Calculated properties

formula; symmetry; functional; aggregate compressional wave velocity VP [km s⁻¹]; transverse elastic wave velocity in the polycrystal [km s⁻¹]; Debye temperature from elastic wave velocities [K]
In2TaNbO8; P2; GGA-PBEsol; 6.099; 3.073; 447.0
Sc6Sn2O; Fm-3m; MACE-MPA-0 (machine-learned potential); 5.327; 2.864; 348.3
elpasolite cesium sodium yttrium chloride; -; LDA; 3.703; 2.044; 223.2
c-zirconium(IV) nitride; I-43d; GGA-PBEsol; 7.731; 4.419; 662.4
Al2Ga3N3As2; C2; PET-MAD-S 1.6 (machine-learned potential); 6.554; 3.773; 507.2
InGa2Al2B3P8; P2; MACE-MPA-0 (machine-learned potential); 6.329; 3.408; 435.0
cubic AlCuFeTi; F-43m; EAM (force field); 4.769; 2.219; 307.8
orthorhombic Mo2V3NbSi2; Pmm2; GGA-PBEsol; 7.240; 4.059; 560.7